First-principles data

Fe₆Li₇O₁₃ in R3̄ was studied in r2SCAN+U, where its ΔHf equals -1.9 eV/atom.
MnSr₂Na₂Te₄ in P4₂/mmc was studied in DFT-r2SCAN, where its ΔHf equals -1.4 eV/atom.
Fr2NaSbCl6 in R-3m was studied in HSEsol, where its ΔHf equals -1.6 eV/atom.
BiLa₃O₆ in P3m1 was studied in DFT-r2SCAN, where its ΔHf equals -3.1 eV/atom.
Within DFT-r2SCAN, cubic CoO in Fm3̄m is found to have a ΔHf of -1.1 eV/atom. Measurements on it find a formation enthalpy of -239.07 kJ/mol (298 K).
Within DFT-r2SCAN, MnClF2 in P4/mmm is found to have a ΔHf of -2.3 eV/atom.
LiKF₂ in P4/nmm was studied in r2SCAN0, where its ΔHf equals -3.1 eV/atom.
perovskite MnGdO₃ was studied in r2SCAN+U, where its ΔHf equals -3.0 eV/atom.
CdCsAs in P6₃/mmc was studied in DFT-r2SCAN, where its ΔHf equals -0.5 eV/atom.
Within DFT-PBE, GaIn₃Ti₅ in P6₃/mcm is found to have a ΔHf of -0.2 eV/atom.
Within DFT-PBE, Ni₂La₂NaN₃ in I4/mmm is found to have a ΔHf of -0.7 eV/atom.
Zn₂SiS₄ in I4̄2m was studied in DFT-PBE, where its ΔHf equals -0.7 eV/atom.
Within r2SCAN+rVV10, SiCCl₂F₆ in P4̄2m is found to have a ΔHf of -2.3 eV/atom.
CeCoCu in Cmcm was studied in DFT-r2SCAN, where its ΔHf equals 0.0 eV/atom.
Within r2SCAN+rVV10, AlNi₂NaO₆ in C2/m is found to have a ΔHf of -1.7 eV/atom.
Within r2SCAN+U, Sr2CrWO6 in C2/m is found to have a ΔHf of -2.8 eV/atom.
Mn₃NH₃Se₃ in P2₁/m was studied in r2SCAN+rVV10, where its ΔHf equals -0.7 eV/atom.
CrSBr in Pmmn was studied in DFT-PBE, where its ΔHf equals -0.8 eV/atom.
SrRh2B2 in Fddd was studied in DFT-PBE, where its ΔHf equals -0.6 eV/atom.
Within DFT-PBE, U2BN in R-3m is found to have a ΔHf of -0.7 eV/atom.
LiRbS in P4/nmm was studied in r2SCAN+rVV10, where its ΔHf equals -1.4 eV/atom.
Tb₂NH₃ in Pn3̄m was studied in DFT-PBE, where its ΔHf equals -0.8 eV/atom.
Within r2SCANh, 3R β-CuSCN in R3m is found to have a ΔHf of 0.1 eV/atom.
NaRbO₂ in Pmmn was studied in DFT-r2SCAN, where its ΔHf equals -1.1 eV/atom.